First-principles data

When Sn3GeSe4 (Pm, No. 6) (uniaxial [010] strain of -1.5%) is calculated with rVV10 (remark: without LO-TO splitting), the maximum zone-center phonon frequency (no LO-TO splitting) is 192 cm⁻¹.
We ran HSE on WNiSe4 (P2/c, No. 13) and found that its formation energy per atom is -0.15 eV atom⁻¹.
We ran LDA on Zn2La2PSbO2 (P4mm, No. 99) and found that its theoretical energy band gap is 0.00 eV.
When Al2LiHf3 (P4/mmm, No. 123) is calculated with r²SCAN, the density is 8.697 g/cc, the ⟨dNN⟩ is 2.935 angstrom, the a-axis lattice constant is 2.994 angstrom, the c-axis lattice parameter is 12.70 angstrom and the Hf-site bond distance averaged over the first neighbor shell is 3.058 angstrom.
We ran BEEF-vdW on Ba4PN (P2/m, No. 10) and found that its average volume per atom is 43.2 Å^3/atom.
We ran r²SCAN+D3(BJ) on Ta2Sn2S7Se (P3m1) (+0.75% uniaxial strain along [11-20]) and found that its electronic density of states near the Fermi level (within about 0.4 eV) is 0.306 states/eV per atom, its strain energy Es is 0.529 meV atom⁻¹ and its axial stress under uniaxial loading (tensile positive) is 1.016 GPa.
When Tl2CuAgS4 (I-4, No. 82) is calculated with GGA-PBEsol, the formation energy per atom is -0.21 eV atom⁻¹.
We ran MACE-MPA-0 (machine-learned potential) on AuSr2As (R-3m, No. 166) (remark: without LO-TO splitting) and found that its maximum zone-center phonon frequency (no LO-TO splitting) is 137 cm⁻¹.
We ran WC on InTi7N2 (Fm-3m, No. 225) and found that its electronic density of states near the Fermi level (within about 0.2 eV) is 1.071 states/eV per atom.
When Al6ZnCuLa2 (P4mm, No. 99) is calculated with r²SCAN, the average volume per atom is 19.9 Å^3/atom.
When Pb4SiGe3 (P3m1, No. 156) (biaxially strained by -0.75% in the (10-10) plane) is calculated with GGA-PBEsol, the lowest optical-branch frequency at the BZ center (negative for an imaginary mode) is 20.99 cm⁻¹.
We ran HSE on NiCrBaAs2 (I-4m2, No. 119) (at 8 GPa) (remark: doubtful) and found that its theoretical energy band gap is 0.00 eV.
We ran MACE-MPA-0 (machine-learned potential) on Pd8Re (I4/mmm, No. 139) and found that its bulk modulus B0 is 185 GPa.
When In4TlIBr4 (Imm2, No. 44) is calculated with GGA-PBEsol, the average volume per atom is 35.5 Å^3/atom.
We ran LDA on MnMgSi (P4/nmm, No. 129) and found that its electronic density of states near the Fermi level (within about 0.4 eV) is 0.539 states/eV per atom, its near-EF spin polarization is -18.11 % and its maximum spin magnetic moment on a single atom is 2.244 Bohr magnetons.
We ran GGA-PBEsol on VW2Si2 (P4/mbm, No. 127) and found that its formation energy per atom is -0.20 eV atom⁻¹.
When W4Si3Ge (C2/m, No. 12) is calculated with OFR2 (remark: doubtful: it includes the strain energy of another functional's geometry), the formation energy per atom is 0.13 eV atom⁻¹.
When AuAgPt2Zr8 (I4/mmm, No. 139) (biaxially strained by -1.6% in the (100) plane) is calculated with GGA-PBEsol, the lowest optical-branch frequency at the BZ center (negative for an imaginary mode) is 30.05 cm⁻¹.
When GaAlK2Se4 (I-4, No. 82) is calculated with LDA, the formation energy per atom is -1.02 eV atom⁻¹.
When ScMg4Sr (F-43m, No. 216) (uniaxial [110] strain of +1.6%) is calculated with r²SCAN, the average volume per atom is 27.2 Å^3/atom.
When SrLiSb (P4/nmm, No. 129) is calculated with GGA-PBEsol (remark: without LO-TO splitting), the maximum zone-center phonon frequency (no LO-TO splitting) is 361 cm⁻¹.
When RuLaP (P4/nmm, No. 129) is calculated with GAM, the average volume per atom is 22.0 Å^3/atom.
When GaMn3Hf2 (R-3m, No. 166) is calculated with HSE, the bulk modulus B0 is 179 GPa.
We ran HSE on IrMoNbZr (F-43m, No. 216) and found that its lowest optical-branch frequency at the BZ center (negative for an imaginary mode) is 170.3 cm⁻¹.